| Compound | Symmetry | Case | lab value | Method | Remark | Result |
|---|---|---|---|---|---|---|
| bare In0.5Ga0.5As(110) | - | N atom (bonded to 2 C and Si, and to In of the surface) of intact adsorbed SiMe2(NMe2)2, coverage 0.69 per nm² | - | PBEsol ΔSCF on r2SCAN+rVV10 geometries | not checked against measurements; the alloy is an ordered stand-in | N 1s BE shift referenced to N attached to 2 C and one Si in BDMADMS vapor 0.27 eV |
| amorphous SiO2 with 1.4 free OH groups per square nanometre | - | reaction Si* + WCl6(g) → [1 W in Si's place, with 2 Cl adsorbed]* + SiCl4(g) at a top Si atom (originally bonded to 4 O), in-plane supercell area: 1.45 nm2 | - | RPBE//r2SCAN+rVV10 | not checked against measurements; a state may be metastable; another Si also takes a fifth neighbour, which the equation doesn't show; one patch of a glass that a learned potential made; the site is in a strained three-membered ring; the surface is metastable, as it has a lower form | conversion reaction energy -0.73 eV |
| rutile GeO2 | P42/mnm | Cd on Ge's site, net spin 2 μB at charge 0 and 1 μB at charge -1 | - | DD-r2SCAN | such barriers missed their lab check, and real ones can be far lower | classical hole-capture energy barrier from the crossing of the configuration-coordinate curves, initial charge -1 0.09 eV; non-radiative hole-capture barrier by Marcus theory, starting from charge state -1 0.08 eV |
| amorphous In-Ga-Zn-O (In:Ga:Zn = 3:1:1) | - | O atom (bonded to 2 Ga and 1 Zn; 3.56 Å from the defect) at interstitial H (charge -1; as H on metal; nearest metals In at 1.8 Å, In at 1.9 Å, In at 3.1 Å, In at 3.3 Å and Ga at 3.4 Å) | - | LAK on r2SCAN geometries | such values missed their lab check; a learned potential made the glass; usually not the lowest form at this charge | ¹⁷O quadrupole coupling C_Q (eQV_zz/h) 5.77 MHz |
| polar orthorhombic (Pca21) HfO2 with Al on 3.12% of the cation sites, Sc on 3.12% of the cation sites and compensating vacancies on 1.56% of the O sites | - | stress-free, one quasi-random Hf30AlScO63 cell, single domain, axis 1 the long one and 3 along the polarization as counted from fluorite | - | DFT (LDA) | not checked against measurements | d33 piezoelectric coefficient -3.3 pm/V; d31 piezoelectric coefficient -1.0 pm/V; d32 piezoelectric coefficient -1.6 pm/V; d15 piezoelectric coefficient -0.8 pm/V; d24 piezoelectric coefficient 7.2 pm/V; effective thin-film piezoelectric constant d33,f, clamped in plane, along c -4.22 pm/V |
| reaction Ni(iPr-amd)2* → Ni(CH3CH(CH3)NC(CH2)NCH(CH3)CH3)(iPr-amd)* + H* on Ni/Si-terminated NiSi(111) precovered with 3.9 Cl per nm² | - | 1.54 nm² cell, iPr-amd: N,N'-diisopropylacetamidinate | - | harmonic transition-state theory on RPBE//rev-vdW-DF2 | the saddle has no imaginary mode on a rigid slab; the surface itself rearranges; the layer rearranges into a higher form than its reference, and a lower one may exist; the search may have missed a lower arrangement of the layer; may be too fast, as any rise to the separated fragments isn't counted | log10 of the reactive sticking coefficient at 300 °C, neglecting site blocking by the layer -43.1 |
| reaction Ru(chd)(CO)3* → Ru(chd)(CO)2* + CO* on Al-terminated RuAl(100) precovered with 6.2 CH3 per nm² | - | 1.61 nm² cell, chd: 1,3-cyclohexadiene | - | RPBE//rev-vdW-DF2 | the reactant is unbound in this method, so this means little | transition-state energy relative to the adsorbed reactant 3.85 eV |
| the reaction cyclo[CCCHCHCHCH]* → cyclo[CCCCHCHCH]* + H* on Si/Ti-terminated C54-TiSi2(131) (axes a < b < c) | - | - | - | optB88-vdW//rev-vdW-DF2 | not checked against measurements | ΔE_rxn (species adsorbed separately) 0.72 eV |
| amorphous In-Ga-Zn-O (In:Ga:Zn = 2:1:3) | - | Zn atom (bonded to 4 O; to 5 O without the defect; 2.41 Å from the defect) at an O vacancy (charge 0; the missing O was bonded to 3 In and 1 Zn; nearest metals In at 2.2 Å, In at 2.3 Å, Zn at 2.4 Å, Zn at 3.2 Å and Zn at 3.2 Å) | - | LAK on r2SCAN geometries | such values missed their lab check; a learned potential made the glass; it may ionize in a larger cell; includes a lasting rearrangement of the glass | QCC C_Q for Zn-67 20.2 MHz |
| CH3CH2I on Rh(111) with 2.5 Me-amd nm⁻² preadsorbed | - | 1.57 nm² cell, Me-amd: N,N'-dimethylacetamidinate | - | RPBE//rev-vdW-DF2 | the same calculation in rev-vdW-DF2 missed its lab check on clean surfaces | energy of adsorption (negative = exothermic) 0.47 eV |
| sapphire (aluminium oxide) | - | germanium-nitrogen pair (Ge_Al–N_O), charge +1, spin 1/2, about C1 symmetry, nucleus: Al with 5 O at 1.82 to 2.01 Å and 1 N at 2.10 Å, 2.1 Å from the atom with the most spin | - | r2SCAN on HSE06 geometries | - | ²⁷Al C_Q 3.28 MHz; spin density integrated over the atom's Voronoi cell 0.012 electrons |
| aqueous cleavage of the Si-O bond of Si(OH)3-OC(O)CH3 (a cluster model of deposited SiO2) by HF with H3O⁺ | - | reactants plus 3 explicit H2O, preformed etchant complex conc. 1 M, associative mechanism | - | ωB97M-V/C-PCM//B3LYP-D4 | this method missed its lab check | Gibbs free energy of association of the separated reactants into the reactant complex at 25 °C 23.0 kJ/mol; ΔG‡(TS1) vs. separated reactants (Si–F formation + H transfer, 25 °C) 51.9 kJ/mol; Gibbs energy of the addition intermediate at 25 °C measured from the isolated reactants 8.2 kJ/mol; G(product complex) − G(separated reactants) at 25 °C -11.3 kJ/mol |
| Ru(0001), with a quarter layer of O in hcp hollows (2×2) | - | band of the C-C stretch of CH bonded to two C and Ru (mixed with the bend of CH bonded to two C and Ru; the highest in wavenumber of 3 such; 3 modes per cell) at the reacting site after the step RuCp2 → C10H9Ru* + H* (RuCp2 dissociates at a C-H bond of a ring), slab model with a cell area of 1.0 nm² | - | r2SCAN+rVV10 | not checked against measurements; the product may have lower forms | IR intensity per cell with the field normal to the surface 0.2 km/mol |
| O-vacancy defect near the interface of an amorphous La2O3 film on amorphous SiO2 | - | z = 1.8 Å into a-La2O3 (z = 0 at interface 1), bonding neighbors: 4 La | - | DFT-r2SCAN | one site in one model; one charge is only metastable; the glass itself may hold the carrier; the defect moves or rebonds away from this site; a nearby site is lower; a lower state of another sort isn't counted; not converged with the cell's size; a lower structure may be missing; the same calculation in HSE06 missed its lab check | trap energy E_T − E_V for the +2/+1 transition, with respect to the a-La2O3 valence band 3.79 eV |
| aqueous conversion of [La(SO4)(OH)(H2O)6] (distorted dodecahedral, singlet, ligand bound by 1 sulfuryl O) to [La(SO4)(OH)(H2O)4] (octahedral, singlet, ligand bound by 1 sulfuryl O) | - | balanced by liquid water; ligand, in any protonation state: sulfate | - | PBE0-D3(BJ)/SMD//B3LYP-D4 with no outer waters | not checked against measurements | standard free energy change ΔG° at 25 °C -5.1 kJ/mol |
| TiN | Fm-3m | (553) surface, unreconstructed, vicinal to Ti-ended (111), lowest-energy edge termination in PBEsol at midway chemical potentials, whose least coordinated atom is Ti with 3 neighbours, with 0.67 more N atoms per period than the crystal and its terraces would have | TiN (Fm-3m): work function 3.75 eV | r2SCAN+rVV10 on rescaled PBEsol geometries | not checked against measurements; run without spin, though a magnetic state lies lower | workfunction 4.4 eV |